Calculated properties

Formula & Symmetry & Functional & Bulk modulus [GPa] & expt. \\
\hline
rhombohedral Fe$_4$Co$_8$Ga$_3$Ge & R$\bar{3}$m, #166 & r²SCAN & 207 & - \\
hexagonal Y$_2$ScN$_2$Cl & P6$_3$/mmc, #194 & r²SCAN & 110 & - \\
hexagonal tin arsenide & P6$_3$/mmc, #194 & r²SCAN+rVV10 & 33 & - \\
triclinic Bi$_{25}$FeO$_{39}$ & P1, #1 & r²SCAN+U & 49 & - \\
monoclinic Tl$_2$La$_2$GeSiO$_8$ & P2$_1$, #4 & r²SCAN & 100 & - \\
cubic Hf$_3$TiPt$_4$Sn$_4$ & P$\bar{4}$3m, #215 & r²SCAN & 152 & - \\
trigonal GdAlTeO$_6$ & P$\bar{3}$1c, #163 & r²SCAN & 162 & - \\
cubic TlCu$_3$O$_2$ & F$\bar{4}$3m, #216 & r²SCAN+U & 13 & - \\
orthorhombic Ca$_2$MgPd$_2$ & Immm, #71 & r²SCAN & 59 & - \\
monoclinic LiC$_5$ & C2/m, #12 & r²SCAN & 162 & - \\
triclinic NaLaSn$_2$(P$_2$S$_6$)$_2$ & P1, #1 & r²SCAN & 24 & - \\
trigonal Li$_2$SnSe$_2$Cl$_2$ & P$\bar{3}$m1, #164 & r²SCAN & 20 & - \\
orthorhombic beryllium fluoride & Cmc2$_1$, #36 & r²SCAN+rVV10 & 31 & BeF2 (amorphous): bulk modulus 19 GPa (adiabatic) \\
trigonal KTaO$_2$F & P3$_1$21, #152 & r²SCAN & 148 & - \\
trigonal Ba$_{10}$PtV$_6$O$_{24}$ & P$\bar{3}$, #147 & r²SCAN+U & 60 & - \\
cubic LiTl$_2$MoF$_6$ & Fm$\bar{3}$m, #225 & r²SCAN+U & 52 & - \\